compound & symmetry & case & measured & functional & remark & result \\
\hline
monoclinic AsCu$_{6}$Mg$_{4}$O$_{12}$Ta & C2/m & - & - & the study of doping limits (r2SCAN, against HSE06's band edges) & - & p-type doping limit relative to the valence band maximum -0.55 eV; E$_{C}$ − E$_{F}$ at the n-type doping limit 0.91 eV \\
rhombohedral MnNi$_{3}$O$_{6}$(10$\bar{1}$4) surface & R3 & - & - & r2SCAN+U & may be polar & surface energy σ 1.52 J/m² \\
tetragonal OPb & P4/nmm & - & density 9.3 g/cm³ (litharge (tetragonal)), cohesive energy 3.4214 eV per atom (red, 0 K) & DFT (r2SCAN) & - & density 8.73 g/cc; E$_{hull}$ (compound itself excluded from the hull) -198 meV atom⁻¹; atomization energy per atom 4.05 eV atom⁻¹ \\
hexagonal Fe$_{3}$Mn$_{3}$Si$_{2}$Zr$_{4}$ & P$\bar{6}$m2 & - & - & DFT (r2SCAN) & - & average formation energy E$_{f}$ for a vacancy set 2.58 eV \\
TlTaF8 & C2/c & (100) surface & - & r2SCAN+rVV10 & from the mean of two faces 0.4 eV apart; the crystal distorts in a learned potential & ionization energy (IE) calculated with a semilocal XC functional 10.34 eV; electron affinity E$_{ea}$ calculated with a semilocal XC functional 7.21 eV \\
Nd2MgNiO6 & P21/c & - & - & DFT (r2SCAN) & - & shear modulus of elasticity 90 GPa; Young's modulus (Y) 227 GPa \\
tetragonal Al$_{4}$Fe$_{5}$Si & P4/mmm & - & - & DFT (r2SCAN) & - & formation energy E$_{f}$ of the most favorable swap defect between two different elements 0.36 eV \\
RbInSb & C2/m & - & - & r2SCAN+rVV10 & - & volume 35.1 Å^3/atom \\
orthorhombic InNaSe & Cmcm & - & - & DFT (r2SCAN) & - & volume 27.4 Å^3/atom \\
orthorhombic B$_{3}$O$_{6}$Y & Ibam & - & - & DFT (r2SCAN) & - & formation energy from the elements -2.97 eV atom⁻¹ \\
CaN8 & Im-3m & - & - & DFT (r2SCAN) & with most of the surface rearranged & area-averaged γ of the equilibrium crystal shape (ECS) 0.18 J/m²; percentage of total facet area from the dominant form in the equilibrium morphology 100 %; equilibrium morphology flatness 1; equilibrium crystal shape (ECS) elongation 1; sphericity of the Wulff shape 0.90; formation energy of a 5 nm nanoparticle -0.159 eV atom⁻¹ \\
tetragonal O$_{6}$PbSn$_{2}$ & P4$_{2}$/mnm & - & - & DD-r2SCANH with spin-orbit coupling & - & calculated E$_{gap}$ 2.32 eV \\